Computed values

With HSE06 (partly with r2SCAN force constants) + T-matrix and Boltzmann transport, we obtain for As on Ga's site in wurtzite GaN (space group P63mc) (neutral, 1e20 defects/cm³, averaged over directions) (remark: the same calculation in r2SCAN missed its lab check) a lattice thermal conductivity at 300 K with defect scattering from the mass difference only of 236 W/m·K and a lattice thermal conductivity κ_L at 300 K including only the force-constant perturbation of the defect of 119 W/m·K. Calculations on Br replacing C in 4H-carborundum (polytype 4H, site C_h, q = +3, carrier scattering excluded, direction-averaged) with HSE06 (partly with r2SCAN force constants) + T-matrix and Boltzmann transport (remark: the same calculation in r2SCAN missed its lab check on dopants that give free carriers; the defect's scattering is probably a little low; rough, as it's largely extrapolated to long waves; from a small supercell, whose images affect the defect strongly) yield a lattice thermal conductivity at 300 K for a defect concentration of 1 × 10²¹ cm⁻³ of 65.5 W/m·K. Calculations on Pd on C's site in C (space group Fd-3m) (charge +2, no free-carrier scattering) with PBEsol (partly with r2SCAN force constants) + T-matrix and Boltzmann transport (remark: the same calculation in r2SCAN missed its lab check on dopants that give free carriers; from a small supercell, whose images affect the defect strongly) yield a lattice contribution to the thermal conductivity at 300 K with 1 × 10¹⁷ defects per cm³ of 2290 W/m·K, a κ_ph (T = 300 K, n_def = 1 × 10¹⁸ cm⁻³) of 2140 W/m·K, a lattice thermal conductivity at 300 K for a defect concentration of 1 × 10¹⁹ cm⁻³ of 1540 W/m·K and a lattice thermal conductivity at 300 K for a defect concentration of 1 × 10²⁰ cm⁻³ of 536 W/m·K. Calculations on Mo replacing Ga in alpha-gallium sesquioxide (direction-averaged, defect charge +3, carrier-phonon scattering not included) with r2SCAN + T-matrix and Boltzmann transport (remark: this method missed its lab check on dopants that give free carriers; the defect's scattering is probably a little low; the change in the bonds probably reaches beyond the atoms calculated) yield a lattice contribution to the thermal conductivity at 300 K with 1 × 10¹⁷ defects per cm³ of 16.3 W/m·K, a κ_ph (T = 300 K, n_def = 1 × 10¹⁸ cm⁻³) of 16.3 W/m·K, a lattice thermal conductivity at 300 K for a defect concentration of 1 × 10¹⁹ cm⁻³ of 15.9 W/m·K, a lattice thermal conductivity at 300 K for a defect concentration of 1 × 10²⁰ cm⁻³ of 13.4 W/m·K and a lattice thermal conductivity at 300 K for a defect concentration of 1 × 10²¹ cm⁻³ of 7.58 W/m·K.